According to r2SCAN, Na5SbO5 (C2/c, #15) has a formation enthalpy of -1.71 eV/atom.

According to r2SCAN+rVV10, K2CuVTe4 (Fddd, #70) has a formation enthalpy of -0.69 eV/atom.